DFT results

tetragonal Ca$_{2}$AgGaTe$_{4}$ (space group I$\bar{4}$2m) / mBJ / theoretical E$_{g}$ (direct): 2.145 eV
monoclinic RuAsSe (space group P2$_{1}$/c) / DD-RSH-CAM / theoretical E$_{g}$ (direct): 1.512 eV
NaScAg2Cl6 (space group R3), +1.5% biaxial strain in the (0001) plane / DFT (LDA) / theoretical E$_{g}$ (direct): 2.523 eV
tetragonal Ti$_{2}$Rh$_{2}$BiAs (space group P$\bar{4}$m2) / optB86b-vdW / theoretical E$_{g}$ (direct): 0.733 eV
NaBC (space group P63/mmc), -3% biaxial strain in the (0001) plane / DFT-HSE06 / theoretical E$_{g}$ (direct): 1.514 eV
orthorhombic CsKAuBi (space group Ama2) / DFT (LDA) / theoretical E$_{g}$ (direct): 1.109 eV
hexagonal AgCN (space group P6mm) / sX-LDA / theoretical E$_{g}$ (direct): 4.239 eV / m$_{h}$* (harmonic average over directions): 1.178 m_0 / C$_{11}$: 20.66 GPa / C$_{12}$: 11.69 GPa / C$_{13}$: 1.67 GPa / C$_{33}$: 465.6 GPa
rhombohedral CdHgZn$_{3}$S$_{5}$ (space group R3m) / DFT-HSE06 / theoretical E$_{g}$ (direct): 1.888 eV
tetragonal BaCaPF (space group P4/nmm) / DFT-PBEsol / theoretical E$_{g}$ (direct): 1.740 eV
trigonal Ag$_{2}$InAlO$_{4}$ (space group P$\bar{3}$m1) / mTASK / theoretical E$_{g}$ (direct): 2.594 eV
rhombohedral Pb$_{3}$SnO$_{6}$ (space group R$\bar{3}$), +2% uniaxial strain along [11-20] / RS-DDH / theoretical E$_{g}$ (direct): 2.485 eV
1T-HfS$_{2}$, at 3 GPa / HSE06+D3(BJ) / theoretical E$_{g}$ (direct): 2.598 eV
AlInSbBi (space group Pmm2) / DFT-HSE06 / theoretical E$_{g}$ (direct): 0.156 eV
HgZn7S8 (space group P3m1) / DFT-HSE06 / theoretical E$_{g}$ (direct): 2.054 eV
tetragonal InAl$_{2}$P$_{3}$ (space group I$\bar{4}$m2), at 4 GPa / r2SCAN+rVV10 / theoretical E$_{g}$ (direct): 2.026 eV
hexagonal WMo$_{3}$S$_{8}$ (space group P$\bar{6}$m2) / HSE06+D3(BJ) / theoretical E$_{g}$ (direct): 2.112 eV / m$_{h}$* (harmonic average over directions): 0.618 m_0 / G$_{Hill}$: 57.49 GPa / polycrystalline Young's modulus (Hill): 137.6 GPa / C$_{11}$: 274.3 GPa / C$_{12}$: 63.45 GPa